Calculated properties

crystal & space group & case & functional & average Si–O bond length over 2 bonds to the defect Si [Å] & net integrated spin magnetization [μB] \\
\hline
rhombohedral LaAlO3 & R-3c & Si on Al's site next to a vacancy of Al, charge -2, C1 symmetry & r²SCAN & 1.749 & 0 \\